α-cristobalite SiO2(101) with 4.9 single silanols per nm², band of the Si-O stretch of OH bonded to Hf and Si (one mode per cell) at the reacting site after the step O-HfI3* + NH3 → O-HfI2(NH2)* + HI (earlier: HfI4 binds at O-H and loses I as HI), 1.6 nm² cell | DFT (PBEsol) (remark: such values missed their lab check in r2SCAN+rVV10; another conformer than in r2SCAN+rVV10; the product may have lower forms) | harmonic frequency ω 804 cm^-1